We ran r2SCAN meta-GGA on a (001)-oriented Pt5Ni7 surface (C2/m, no. 12) (thickness t = 11.0 Å) and found that its net magnetic moment is 0.69 μB per atom.

We ran PET-OMat-S (machine-learned potential) on Sn replacing Al (site 4 of 5) in Ca2AgAl7 (C222, no. 21) (substituted fraction x = 1/21) and found that its substitution energy is 0.01 eV.

We ran DFT (PBEsol) on Zr2Ga (P63/mmc, no. 194) and found that its density of states within about 0.2 eV of the Fermi level is 0.921 states/eV per atom.

When Au replacing Pb (site 1 of 4) in Pb4Sn3S6Se (Cm, no. 8) (substituted fraction x = 1/12) is calculated with HSE06 hybrid DFT (remark: doubtful), the substitution energy is 1.74 eV.

When SrCd6Ag4 (P-6m2) is calculated with vdW-DF-C09, the volume is 21.1 Å³ per atom.

When neutral Pb on the Ca site in Sr2CaPbS4 (P2/m, no. 10) (32-atom cell, chemical potentials of the pure elements) is calculated with r2SCAN meta-GGA, the formation energy is 3.55 eV.

When a neutral La vacancy (20-fold site) in Mg2La3Al7 (R-3m) (48-atom cell) is calculated with MS-B86bl, the density of states within about 0.4 eV of the Fermi level is 0.390 states/eV per atom.

When a (110)-oriented MgHfPt2Bi2 surface (I-42d, no. 122) (thickness t = 6.8 Å) is calculated with DFT (PBEsol), the surface energy is 1.16 J/m².

We ran HSE06 hybrid DFT on neutral Rh on the Mg site (12-fold site) in Mg2ZrRh (C2/m, no. 12) (32-atom host supercell) and found that its density of states within about 0.4 eV of the Fermi level is 0.447 states/eV per atom.

When a (10-10)-oriented Ba2Pt3Zn6 surface (P-62m, no. 189) (thickness t = 13.5 Å) is calculated with HISS (remark: doubtful: it includes the strain energy of another functional's geometry), the surface energy is 0.67 J/m².

We ran SCAN on AgTlO2 (R-3m, no. 166) and found that its density of states within about 0.4 eV of the Fermi level is 0.248 states/eV per atom.

We ran HSE06 hybrid DFT on a neutral Ir monovacancy in TiIrGe (Pnma, no. 62) (24-atom cell, chemical potentials of the pure elements) (remark: doubtful: it includes the strain energy of another functional's geometry) and found that its formation energy is 1.91 eV.

When ZrTaCoNi3 (R3m, no. 160) is calculated with EAM (force field), the bulk modulus is 162 GPa.

When a neutral Te monovacancy (site 3 of 8) in Mo2RuTe4 (P1, no. 1) (28-atom host supercell) is calculated with r2SCAN meta-GGA, the mean outward shift of the defect site's first shell of neighbours is -0.032 Å and the largest shift of a host atom is 0.113 Å.

When a neutral O monovacancy (next to 1 Ga, 1 Sb and 1 Ta) in Ga2TaSbO8 (Cmmm, no. 65) (24-atom cell, chemical potentials of the pure elements) is calculated with DFT (PBEsol), the formation energy is 3.36 eV.

We ran HSE06 hybrid DFT on Se replacing S (site 1 of 2) in SrB2S4 (P2/m, no. 10) (substituted fraction x = 1/16) and found that its lattice constant a is 5.206 Å, its lattice constant b is 10.30 Å, its lattice constant c is 10.35 Å, its mean distance from the doped site to its 2 nearest neighbours is 2.069 Å and its change in volume per atom is 1.055 %.

We ran DFT (PBEsol) on YInSe3 (P21/m, no. 11) and found that its bulk modulus is 25 GPa.

We ran r2SCAN+D3(BJ) on Cd substituting for Al in AlSBr (C2/m) (1 in 12) and found that its lattice constant a is 14.00 Å, its lattice constant b is 3.727 Å, its lattice constant c is 6.778 Å, its mean distance from the doped site to its 4 nearest neighbours is 2.567 Å and its change in volume per atom is 0.697 %.

We ran HSE06 hybrid DFT on LiYCu2P2 (P-3m1, no. 164) and found that its density of states within about 0.2 eV of the Fermi level is 0.035 states/eV per atom.

We ran r2SCAN+rVV10 on a (0001)-oriented Au3Ag surface (P63/mmc, no. 194) (thickness t = 9.6 Å) (remark: doubtful) and found that its density of states within about 0.2 eV of the Fermi level is 0.333 states/eV per atom.

We ran PBEsol+SOC on neutral Ta on the Ti site in TiTaMoRu (F-43m, no. 216) (32-atom cell, chemical potentials of the pure elements) and found that its formation energy is 0.08 eV.

When a (110)-oriented Co2NiB surface (I-4, no. 82) (thickness t = 11.8 Å) is calculated with HISS (remark: doubtful: the cells may differ in a second way, such as a distortion that only some of them made, so their differences needn't come from the stated change), the net magnetic moment is 1.02 μB per atom.

We ran HSE06 hybrid DFT on HfNb2WC4 (Cm, no. 8) and found that its calculated band gap is 0.00 eV.

When Ba2F5 (Ibam, no. 72) is calculated with HSE06 hybrid DFT, the formation energy is -3.27 eV per atom.

We ran HSE06 hybrid DFT on RbCdSbCl6 (P312) and found that its calculated band gap is 4.37 eV.

When a (11-20)-oriented Y2SnN surface (R-3m, no. 166) (thickness t = 7.0 Å) is calculated with r2SCAN meta-GGA, the mean distance to the nearest neighbour is 2.475 Å, the distance between the film's outermost nuclei is 5.717 Å and the shortest distance between two atoms is 2.237 Å.

We ran MACE-MPA-0 (machine-learned potential) on a (001) slab of barium orthogermanate (Ba2GeO4) (I4/mmm, no. 139) (thickness t = 6.5 Å) and found that its surface energy is 0.42 J/m².

When a (010) slab of indium bismuthide (InBi) (Pmmn, no. 59) (thickness t = 8.5 Å) is calculated with HSE06 hybrid DFT (remark: doubtful: it includes the strain energy of another functional's geometry), the surface energy is 0.43 J/m².

When TaNb5P6 (C2, no. 5) is calculated with r2SCAN meta-GGA, the lattice constant a is 4.720 Å, the lattice constant b is 11.45 Å and the lattice constant c is 7.458 Å.

When a (010)-oriented Co4Al5Si surface (C2/m, no. 12) (thickness t = 5.9 Å) is calculated with HSE06 hybrid DFT, the calculated band gap is 0.00 eV.

We ran DFT (PBEsol) on a neutral Zn-on-Sc antisite (13-fold site) in YSc2Zn (P4mm) (32-atom cell) and found that its density of states within about 0.4 eV of the Fermi level is 1.346 states/eV per atom.

We ran HSE06 hybrid DFT on the (010) surface of beta-B2O3 (Cmc21) (6.9 Å film) and found that its ionization potential is 9.17 eV.